Simulation summary

1. indium gallium oxide (amorphous, 1 In per 5 Ga), H atom (neighbours Ga at 1.53 Å (which has 3 O); nearest O at 2.37 and 2.40 Å) at interstitial H (charge -1; as H on metal; nearest metals Ga at 1.5 Å, Ga at 2.7 Å, Ga at 2.8 Å, Ga at 2.9 Å and Ga at 3.1 Å): LAK on r²SCAN geometries (remark: such values missed their lab check, which had only other elements; a learned potential made the glass; usually not the lowest form at this charge) ²H quadrupole coupling constant C_Q 0.084 MHz, asymmetry ηQ of the quadrupole coupling tensor 0.05
2. thermal ALD recipe for RuAl that doses ruthenium 2,4-pentanedionate (Ru(acac)3) and then AlH(CH3)2 onto the Al-terminated RuAl(100) substrate, doses: 10 Pa for 2 s then 100 Pa for 10 s, with 5 s purges, acac: acetylacetonate: a mean-field microkinetic model on r²SCAN+rVV10//rev-vdW-DF2 (worse than guessing on published processes) (remark: this model missed its lab check; the model has no sink for the precursor's carbon, so any that stays limits growth; saturation is unsure, as dense layers rebuild the surface; no growth of RuAl, with solid C favoured; that may be false, as this functional puts deposition too far uphill) net growth per cycle of ruthenium at a deposition temperature of 100 °C 0.00 atoms/nm²
3. abstraction Si(CH3)4(g) + Cl(g) → Si(CH2)(CH3)3(g) + HCl(g): CCSD(T)//ωB97X-D3(BJ) enthalpy change from reactants to products at 298 K -5.0 kJ/mol
4. second transition state in the aqueous cleavage of the Si-Ge bond of Si(GeH3)(OH)2-GeH3 (a cluster model of SiGe) by HF with HCl, 3 further explicit waters, etchant at 1 mol/L, its parts already together, associative path; at this point: 2 H transfers: ωB97M-V/SMD//B3LYP-D4 Wiberg bond order between the central Si and the leaving Ge 0.90, IAO atomic charge at the Si centre 1.20 e, IAO-derived partial atomic charge on the Ge being displaced 0.15 e
5. TS1 for Si-O hydrolysis of Si(OH)F2-OSiH3 (SiO2 cluster model) in water, 2 further explicit waters, in pure water, associative path; at this point: Si-O forms and H transfer: B3LYP-D4/C-PCM d(Si–O) for the bond to the leaving group 1.625 Å, modulus of the imaginary frequency ωi 142 cm⁻¹, length of the forming Si–O bond 2.176 Å, ∠(forming bond, bond to LG) 87 deg
6. InP (110) surface, otherwise clean, reaction SiH3* → SiH2* + H* (decomposition of an adsorbed fragment; the group's H moves to a surface P atom that is three or more bonds from its site, and its Si atom bonds to a surface In atom that is two bonds from its site) at two bonded surface atoms (In-SiH3 and P-H), 1.47 nm² cell: ωB97M-V//r²SCAN+rVV10 (remark: not checked against measurements) reaction energy ΔE 0.76 eV, energy of reaction to the product, lowest-energy site found 0.40 eV
7. c-CeO2(100) (fluorite, Fm-3m, free-standing slab, 6 cation layers), with 3 HF taken up on each face per 29 Å² cell: r²SCAN+rVV10 (remark: the same calculation in HSE06 missed its lab check; some molecules are loosely bound and turn easily; sensitive to the arrangement of H; the k-mesh can miss a band edge) ionisation energy from the bulk band edge (mean of both faces) 7.69 eV
8. a-In–Ga–Zn–O with cation ratio In:Ga:Zn = 5:1:6, O atom (bonded to 2 In and 2 Zn at 1.97 to 2.33 Å), defect-free, quenched sample 5: DFT (r2SCAN) (remark: such values missed their lab check; a learned potential made the glass; the sign means little, as η is near 1) nuclear quadrupole coupling constant C_Q of ¹⁷O -2.96 MHz, asymmetry ηQ of the quadrupole coupling tensor 0.93
9. a-In–Ga–Zn–O with cation ratio In:Ga:Zn = 3:1:2, In atom (bonded to 5 O; to 6 O without the defect; 2.29 Å from the defect) at an O vacancy holding one H (charge +1; as H on metal; the missing O was bonded to 3 In and 1 Ga; nearest metals Ga at 1.9 Å, In at 2.2 Å, In at 2.3 Å, In at 2.7 Å and Zn at 3.0 Å): LAK on r²SCAN geometries (remark: such values missed their lab check, which had only other elements; a learned potential made the glass) C_Q(¹¹⁵In) 89 MHz
10. bimolecular metathesis of gaseous Si(CH3)3(N(CH3)2) and GeH4 to gaseous SiH(CH3)2(N(CH3)2) and GeH3CH3: transition-state theory with Eckart tunneling on ωB97M-V//ωB97X-D3(BJ) (remark: not checked against measurements) log10(k∞/cm³ molecule⁻¹ s⁻¹) at 100 °C -59.3, log10(k∞/cm³ molecule⁻¹ s⁻¹) at 200 °C -49.8, log10(k∞/cm³ molecule⁻¹ s⁻¹) at 300 °C -43.5, log10(k∞/cm³ molecule⁻¹ s⁻¹) at 400 °C -39.1
11. a-In–Ga–Zn–O with cation ratio In:Ga:Zn = 3:2:1, O atom (bonded to 2 In, 1 Ga and 1 Zn; to 2 In and 1 Ga without the defect; 3.45 Å from the defect) at an O vacancy holding two H (charge 0; as two H on metals; the missing O was bonded to 2 In, 1 Ga and 1 Zn; nearest metals Zn at 1.7 Å, Ga at 2.0 Å, In at 2.8 Å, In at 2.8 Å and In at 3.2 Å): DFT (r2SCAN) (remark: such values missed their lab check; a learned potential made the glass; includes a lasting rearrangement of the glass) nuclear quadrupole coupling constant C_Q of ¹⁷O 3.00 MHz, asymmetry ηQ of the quadrupole coupling tensor 0.81
12. hexagonal N6Ta5 [P63/mcm], Na dopant on a Ta site, the lowest of the inequivalent sites: RPBE on r²SCAN geometries (remark: not checked against measurements) Na impurity formation energy, referenced to bulk Na and bulk Ta 0.15 eV
13. wurtzite Al0.75Sc0.25N co-doped with Si on 4.17% of cation sites and C on 4.17% of anion sites, stress-free, one quasi-random Al34Sc12Si2C2N46 cell, uniform polarization reversal through the layered hexagonal structure: r²SCAN+rVV10 (remark: not checked against measurements) polarization reversal barrier 149.3 meV per formula unit, E_reversed − E_initial (dopants fixed in place) 42.6 meV per formula unit, spontaneous polarization Ps (half the switched charge along c) 118.4 μC/cm2
14. amorphous In-Ga oxide (In:Ga = 3:1), In atom (bonded to 5 O at 2.05 to 2.21 Å), defect-free, quenched sample 6: DFT (r2SCAN) (remark: such values missed their lab check, which had only other elements; a learned potential made the glass) C_Q(¹¹⁵In) 239 MHz, asymmetry ηQ of the quadrupole coupling tensor 0.50
15. reaction CH3NH* → CH3N* + H* on Al-terminated D023-ZrAl3(110): optB88-vdW//rev-vdW-DF2 (remark: not checked against measurements) reaction energy relative to isolated adsorbed species, without coadsorbate interactions 0.15 eV
16. rutile TiO2 [P42/mnm], Al on Ti's site next to Mg on Ti's site, charge 0, spin 1/2, about C1 symmetry, nucleus: O with 1 O at 1.33 Å, 1 Al at 2.04 Å and 1 Ti at 2.23 Å, with the most spin: hybrid DFT (HSE06) (remark: a lower, rearranged state exists) ¹⁷O A-tensor eigenvalue of smallest magnitude 38.6 MHz, ¹⁷O principal hyperfine coupling constant (middle by magnitude) 42.1 MHz, oxygen-17 hyperfine interaction tensor eigenvalue farthest from zero -215 MHz, core spin-polarisation contribution to A_iso(¹⁷O) 70.4 MHz
17. CuAu-I ordered In0.5Ga0.5As, pair made of a vacant As site and a S dopant on an As site, In and Ga in alternate (001) planes (the real alloy is mostly random), charge 0, atom: As with 2 Ga at 2.43 to 2.47 Å and 2 In at 2.62 to 2.63 Å, 4.1 Å from the defect: PBEsol ΔSCF on r²SCAN geometries (remark: such values missed their lab check; one k-point can split like atoms by about 0.3 eV) As 3d core-level shift relative to the perfect crystal -0.28 eV
18. gaseous Hf(NCO), name: (isocyanato)hafnium: binary-encounter-Bethe (BEB) theory on G0W0 levels//ωB97X-D3(BJ) (remark: not checked against measurements) Maxwellian electron-impact ionization rate coefficient at Te = 2 eV 1.8e-15 m³/s, Maxwellian electron-impact ionization rate coefficient at Te = 3 eV 8.1e-15 m³/s, Maxwellian electron-impact ionization rate coefficient at Te = 5 eV 3.1e-14 m³/s, Maxwellian electron-impact ionization rate coefficient at Te = 10 eV 1.1e-13 m³/s
19. AlSb(110) surface without adsorbates, reaction AsH3(g) → AsH2* + H* (dissociative adsorption; AsH2 goes to the Al atom and H to the Sb atom) at two bonded surface atoms (bare Al and bare Sb), 1.61 nm² cell: r²SCAN+rVV10 transition-state Bader charge of the reacting Sb atom -1.07 e, transition-state Bader charge of the reacting Al atom 1.85 e, transition-state Bader charge of the reacting As atom 0.17 e, transition-state Bader charge of the reacting H atom -0.46 e
20. cubic O3Y2 [Ia-3], Bi dopant on an Y site, charge -3, spin 1/2, on the Y site with 6 O at a mean 2.28 Å, about C1 symmetry, nucleus: O with 3 Y at 2.13 to 2.37 Å and 1 Bi at 2.41 Å, 2.41 Å from the atom with the most spin: hybrid DFT (HSE06) (remark: this charge is never the stable one) a_iso(¹⁷O) -21.2 MHz, axial component of the ¹⁷O hyperfine tensor, (A∥ − A_iso)/2 -9.64 MHz, ¹⁷O quadrupolar coupling constant CQ -2.53 MHz, asymmetry of the EFG tensor 0.45, spin density integrated over the atom's Voronoi cell 0.078 electrons, Ns↑ − Ns↓ in the atom's PAW sphere 0.003 electrons
21. sublimation 1/2 Ga2(C5H9O2)2(C4H9)4(s) → GaC13H27O2(g) (C5H9O2 has SMILES [O-]CC1CCCO1, C4H9 has SMILES [CH2-]C(C)C), molecular crystal, space group P-1, 1 formula unit per primitive cell, hypothetical packing copied from the Al analogue: r²SCAN+rVV10//rev-vdW-DF2 (remark: the same calculation in rev-vdW-DF2 missed its lab check on differences between like compounds) static energy of sublimation ΔE_sub, phonons and molecular vibrations excluded 160.6 kJ/mol, ΔH_sub(298 K) 156.3 kJ/mol
22. (10-10)-oriented AlN with one Al–OH bond per surface Al and one N–H bond per surface N, etch step *Al + *OH + HCl(g) + H2O(g) → *Al-Cl + H2O(g) + H2O(g) (HCl turning OH into H2O, with H2O as the proton's relay), 0.93 nm² cell: r²SCAN+rVV10 (remark: the surface is metastable, as it has a lower form) outward surface dipole change per cell from before to after the step, with any gas-phase product removed -0.17 e Å
23. defect complex of an oxygen vacancy and an added sulfur atom near the a-HfO2/a-In3GaZn2O8 heterointerface, 0.5 Å into the amorphous In3GaZn2O8 from interface 1: HISS (remark: one site in one model; shallow levels aren't counted; includes a wider rearrangement of the stack; a more oxidized form may be more stable; a charge that is stable in HSE06 wasn't tried in r2SCAN) q(EF = E_VBM), a-In3GaZn2O8 6 e
24. gas-phase oxidative addition of HBr to RhCl(CO)2 to form RhHBrCl(CO)2: PBE0-D3(BJ)//ωB97X-D3(BJ) (remark: the same calculation in ωB97M-V missed its lab check on transition metals' reaction enthalpies) enthalpy change from reactants to products at 298 K -50.0 kJ/mol
25. InSb (F-43m) with Se on 1.56% of the Sb sites (2.3×10²⁰ cm⁻³), periodic array of neutral dopants, at the undoped r2SCAN+rVV10 lattice, no spin-orbit coupling: LAK on r²SCAN geometries (remark: the same calculation in HSE06 missed its lab check) calculated energy gap change due to doping, between the band edges of host character -0.077 eV
26. Ti-doped Pbcn Hf0.25Zr0.75O2 (3.12 cat.% Ti), stress-free, one quasi-random Zr24Hf7TiO64 cell: DFT (PBEsol) (remark: not checked against measurements) calculated electronic band gap (counting any defect levels) 3.59 eV
27. wurtzite BeO, pair made of a H interstitial and a B dopant on a Be site, in its lowest form at each charge: hybrid DFT (HSE06) (remark: not checked against measurements) lowest eigenvalue of the elastic dipole tensor in charge state -2, with the Fermi level at the VBM (positive for lattice expansion) 7.3 eV, elastic dipole tensor, middle principal component, q = -2, EF at VBM, positive if the defect expands the lattice 26.2 eV, most positive principal value of the elastic dipole tensor for charge state -2, Fermi level pinned at the VBM (positive for an expansive defect) 34.3 eV
28. H-terminated Si(100)-(2×1) with one H per dimer atom, reaction Si-H* + GeBr4 → Si-GeBr3* + HBr (ligand exchange on a hydrogen-ended surface), 1.18 nm² cell: transition-state theory on HSE06-D3(BJ)//r²SCAN+rVV10 (remark: not checked against measurements) base-10 logarithm of the forward reaction rate (s⁻¹ per vacant site) for the gaseous reactant at 1 Torr and 100 °C -10.8, base-10 logarithm of the forward reaction rate (s⁻¹ per vacant site) for the gaseous reactant at 1 Torr and 200 °C -8.2, base-10 logarithm of the forward reaction rate (s⁻¹ per vacant site) for the gaseous reactant at 1 Torr and 300 °C -6.4, base-10 logarithm of the forward reaction rate (s⁻¹ per vacant site) for the gaseous reactant at 1 Torr and 400 °C -5.2, log10 of the first-order rate constant in s⁻¹ for barrier crossing from the adsorbed state at 100 °C -6.3, log10 of the first-order rate constant in s⁻¹ for barrier crossing from the adsorbed state at 200 °C -2.1
29. gallium zinc oxide (amorphous, 1 Ga per 5 Zn), O atom (neighbours Ga at 1.86 Å (which has 4 O), Zn at 1.96 Å (4 O), Zn at 2.04 Å (4 O), Zn at 2.05 Å (2 O); 2.43 Å from the defect) at an O vacancy with one H 2.6 Å away (charge -1; as H on metal; the missing O was bonded to 1 Ga and 2 Zn; the metals nearest to the vacant site are Zn at 1.4 Å, Zn at 1.5 Å, Zn at 1.8 Å, Ga at 2.5 Å and Zn at 2.9 Å): LAK ΔSCF on r²SCAN geometries (remark: not checked against measurements; a learned potential made the glass; it may ionize in a larger cell; metals trap two of the electrons, and in HSE06 such forms are almost never as stable as charge +1; without the cell's charged background, about 0.2 eV higher per unit of positive charge) O 1s XPS binding energy shift vs. the mean over O atoms in the defect-free film 0.93 eV
30. Ar at the Σ5 (210)[001] symmetric tilt grain boundary in bcc Mo, one solute atom per 0.89 nm²: DFT (r2SCAN) (remark: this method missed its lab check) minimum segregation energy over all sites, relative to a substitutional site in bulk Mo (negative if bound) -2.25 eV
31. gallium zinc oxide (amorphous, 1 Ga per 1 Zn), Ga atom (bonded to 4 O; 3.72 Å from the defect) at interstitial H (charge +1; as a hydroxyl; nearest metals Ga at 2.4 Å, Zn at 2.6 Å, Zn at 2.6 Å, Ga at 2.6 Å and Zn at 2.7 Å): DFT (r2SCAN) (remark: such values missed their lab check; a learned potential made the glass) NQCC C_Q for Ga-71 -16.8 MHz, asymmetry ηQ of the quadrupole coupling tensor 0.46
32. β-Si3N4(0001) with 6.0 NH2 and 6.0 NH per nm², band of the twist of NH2 bonded to Hf and Si (mixed with the rock of NH2 bonded to Hf and Si; the lower in wavenumber of 2 such; one mode per cell) at the reacting site after the step N-HfCl2(NH2)* + NH3 → N-HfCl(NH2)2* + HCl (earlier: HfCl4 binds at N-H and loses Cl as HCl, then NH3 replaces the grafted group's Cl with NH2, releasing HCl), 1.5 nm² cell: DFT (PBEsol) (remark: not checked against measurements; the product may have lower forms) IR band intensity per simulation cell (electric field along the surface normal) 0.0 km/mol